Calculated properties

PBEsol gives the (11-20) surface of Mg4Pd3Au (space group R-3m) (11.2 Å film) a work function of 4.16 eV.